ZrSi2O6 [C2/c, #15]
functional: r²SCAN
magnetization M: 0.00 μB per atom

BaCu2S2 [I41/amd, #141]
functional: r²SCAN
magnetization M: 0.00 μB per atom